{"compound": "B2BaBe2F2NiO6", "space_group": "P-3", "method": "HSE06", "remark": "doubtful: two programs disagree under PBEsol", "calculated band-gap energy [eV]": 5.90}
{"compound": "Ag2GaInS4", "space_group": "I-42m", "method": "evGW0@r²SCAN", "calculated band-gap energy [eV]": 1.57}
{"compound": "Ag5Hf4Zr", "space_group": "P4/mmm", "method": "vdW-DF3-opt1", "calculated band-gap energy [eV]": 0.00}
{"compound": "C11H17NS3", "space_group": "P1", "method": "HSE06+D3", "calculated band-gap energy [eV]": 4.23}
{"compound": "CdGa4Sb4Se", "space_group": "R3m", "system": "-0.8% biaxial strain parallel to (0001)", "method": "PBEsol", "calculated band-gap energy [eV]": 0.00}
{"compound": "GdSn", "space_group": "Pm-3m", "method": "PBEsol", "calculated band-gap energy [eV]": 0.00}
{"compound": "MgMo5Se8", "space_group": "F-43m", "method": "r²SCAN+SOC", "calculated band-gap energy [eV]": 0.30}
{"compound": "C10H7N3", "space_group": "P-1", "system": "+1.2% biaxial strain parallel to (010)", "method": "LDA", "calculated band-gap energy [eV]": 2.16}
{"compound": "AuIn3Sr", "space_group": "I4mm", "method": "HSEsol", "calculated band-gap energy [eV]": 0.00}
{"compound": "AuCuSn", "space_group": "I4/mmm", "system": "+2% biaxial strain parallel to (001)", "method": "r2SCAN", "calculated band-gap energy [eV]": 0.00}
{"compound": "Al4BaCaO8", "space_group": "Pm", "method": "HSE06", "calculated band-gap energy [eV]": 6.01}
{"compound": "AlCuSSe", "space_group": "I212121", "system": "+3% biaxial strain parallel to (010)", "method": "HSE06", "calculated band-gap energy [eV]": 2.54}